Simulation summary

With r2SCAN+D3(BJ), we obtain for CsRb2Au3SbAs in R3m (remark: doubtful: it includes the strain energy of another functional's geometry) an excess enthalpy over a mechanical mixture of R-3m CsRb2Au3As2 and R-3m CsRb2Au3Sb2 of 3.230 meV/atom.